Calculated properties

| compound | symmetry | case | theory | cell volume per atom [Å³ per atom] |
|---|---|---|---|---|
| PdAg2Cu3Sn2 | #6 | ε_[100] = -1.6%, uniaxial | PET-MAD-S 1.6 (machine-learned potential) | 15.9 |
| ordered MgSn0.5Si0.5O3 | #146 | ε_[0001] = -1.5%, uniaxial | DFT (PBEsol) | 9.9 |
| SnSiO4 | F-43m | - | BLYP | 23.2 |
| ilmenite-type ZnSnO3 | R-3 | +0.5% biaxial strain in the (0001) plane | PET-OMat-S (machine-learned potential) | 12.0 |